DFT results

- tetragonal HgBaAsF (P4/nmm), (100)-oriented surface, d_slab = 6.7 Å: r2SCAN ionization potential (IP) 3.51 eV
- gray antimony (Sb), substitutional Fe impurity (FeSb), 1 in every 32 substituted: HSE06 ΔE_sub 2.84 eV
- tetragonal In4BaGe2 (P42/mnm), Sn on the Ge site (SnGe), 1 in every 8 substituted: LDA (remark: doubtful: it includes the strain energy of another functional's geometry) ΔE_sub -0.07 eV
- rhombohedral PdSrF6 (R-3m), (11-20)-oriented surface, d_slab = 10.9 Å: HSE06 E_vac − E_CBM 6.17 eV